First-principles data

With DFT (r2SCAN), we obtain for the (110) surface of La4Ge3 [I-43d] (ending in LaGe over 2 La) a work function of 2.8 eV. Calculations on the (001) surface of Sr2AuAl7 [P4mm] (top layer a half layer of Sr, then Al) with DFT (r2SCAN) yield a work function of 2.6 eV. Calculations on the (110) surface of stannite Cu2MnSnSe4 [I-42m] (ending in MnSnSe2 over Cu2Se2) with DFT (r2SCAN) yield a work function of 5.2 eV. Calculations on the (001) surface of Sr2ScIrO6 [C2/m] (top layer Sc, then O) with DFT (r2SCAN) yield a work function of 2.2 eV. Calculations on the (10-10) surface of ScRh6P4 [P-6] (top layer Rh, then P) with DFT (r2SCAN) yield a work function of 4.4 eV. With r2SCAN+rVV10, we obtain for the (331) surface of Rb2SbBr6 [Fm-3m] (top layer 2 Br (out of RbBr3), then RbBr (out of RbBr3) and Sb) a work function of 5.6 eV. Calculations on the (001) surface of CaCoSi [P4/nmm] (top layer Ca, then Si) with r2SCAN+rVV10 yield a work function of 2.8 eV. With DFT (r2SCAN), we obtain for the (100) surface of Sr3In11 [Immm] (top layer Sr3In11, then Sr3In11) a work function of 3.7 eV. Calculations on the (101) surface of Mn5GeB2 [I4/mcm] (top layer a half layer of Mn, then Mn and B) with DFT (r2SCAN) yield a work function of 4.0 eV. With DFT (r2SCAN), we obtain for the (001) surface of Zr6C2O3N [C2/m] (top layer a half layer of O, then 3 Zr) a work function of 4.3 eV. Calculations on the (10-11) surface of Sr14Al8Ge3 [R-3] (top layer SrAl (out of Sr3Al2), then Al) with DFT (r2SCAN) yield a work function of 2.7 eV. Calculations on the (110) surface of TiRuGe [Ima2] (ending in Ru over Ti) with DFT (r2SCAN) yield a work function of 4.2 eV. With DFT (r2SCAN), we obtain for the (11-1) surface of Cu2RuO5 [C2/m] (top layer O, then a half layer of Cu and O) a work function of 5.7 eV. Calculations on the (001) surface of Ce3B2N4 [Immm] (top layer Ce, then 2 N) with DFT (r2SCAN) yield a work function of 2.2 eV. Calculations on the (10-11) surface of YSc6Zr [P-6m2] (ending in YSc over ScZr) with DFT (r2SCAN) yield a work function of 3.1 eV. With DFT (r2SCAN), we obtain for the (10-1) surface of Sc3AsTe [P21/m] (ending in Te over Sc) a work function of 3.2 eV. With DFT (r2SCAN), we obtain for the (110) surface of U2Co2Al [P4/mbm] (ending in U over 2 Al) a work function of 3.1 eV. Calculations on the (011) surface of SrPdPt [Imma] (ending in Sr over PdPt2) with DFT (r2SCAN) yield a work function of 2.0 eV. Calculations on the (110) surface of Mg2CoIr5B2 [P4/mbm] (top layer a half layer of Co, then MgIr2) with DFT (r2SCAN) yield a work function of 4.5 eV. With DFT (r2SCAN), we obtain for the (10-10) surface of GdAgGe [P-62m] (top layer a half layer of Ag, then Ge) a work function of 4.0 eV. Calculations on the (0001) surface of AlB2-type TiB2 [P6/mmm] (ending in 2 B over Ti) with DFT (r2SCAN) yield a work function of 6.2 eV. Experiment gives TiB2 (P6/mmm) a work function of 3.95 eV (Richardson constant A = 35 A/cm2/K2, thermionic emission). Calculations on the (011) surface of Y3Ir2PdIn2Sn [Amm2] (top layer YPdIn, then Sn) with DFT (r2SCAN) yield a work function of 3.7 eV. Calculations on the (10-11) surface of Sr2Mg17 [P63/mmc] (ending in Sr over 2 Mg) with DFT (r2SCAN) yield a work function of 3.3 eV. With DFT (r2SCAN), we obtain for the (10-11) surface of ordered V2Ga0.5Al0.5N [P-6m2] (top layer Ga, then V and N) a work function of 4.0 eV. With DFT (r2SCAN), we obtain for the (100) surface of Ti5NbBi2 [P-4m2] (top layer Ti, then TiNbBi) a work function of 3.3 eV. Calculations on the (101) surface of YFe6Ga6 [Immm] (top layer a half layer of Ga, then Ga and 4 Fe) with DFT (r2SCAN) yield a work function of 4.3 eV. With DFT (r2SCAN), we obtain for the (001) surface of LuRu3O9 [P2_1/m] (top layer 2 O, then 2 O and Ru2O) a work function of 6.8 eV. With DFT (r2SCAN), we obtain for the (110) surface of PrRh3B [Pm-3m] (ending in half a plane of Rh over PrRhB) a work function of 3.7 eV. Calculations on the (100) surface of MgCo2Si [P4/mmm] (ending in half a plane of MgSi over 2 Co) with DFT (r2SCAN) yield a work function of 3.6 eV. Calculations on the (001) surface of La4Bi2O [I4/mmm] (top layer La, then Bi) with r2SCAN+rVV10 yield a work function of 2.2 eV. With DFT (r2SCAN), we obtain for the (111) surface of HfGe [Fm-3m] (top layer a half layer of Ge, then Hf) a work function of 5.0 eV. Calculations on the (100) surface of Tm3Ir [Pnma] (top layer 2 Tm, then Ir) with DFT (r2SCAN) yield a work function of 2.8 eV.